DFT results

compound & space group & system & method & remark & magnetic moment [μB per atom] \\
\hline
TaMoCo$_4$ & P$\bar{3}$m1, No. 164 & - & r2SCAN & doubtful: two programs disagree under PBEsol & 1.19 \\
Li$_2$MnBr$_5$ & Cm, No. 8 & - & HSE06 & - & 0.00 \\
MgCrBr$_6$ & R$\bar{3}$, No. 148 & - & r2SCAN & - & 0.25 \\
FeInO$_4$ & I4$_1$md, No. 109 & on the lattice of FeAlO4 & HSE06 & - & 0.00 \\
Zr2VS4Te2 & Cm & - & HSE03 & - & 0.19 \\
UMn$_2$Sn$_2$ & I4/mmm, No. 139 & - & HSE06 & not the ground state & 2.16 \\
LuCrO4 & I41/amd & spins alternating (001) planes & r2SCAN & - & 0.00 \\
Mn$_2$NiWO$_6$ & R3, No. 146 & - & r2SCAN & - & 0.20 \\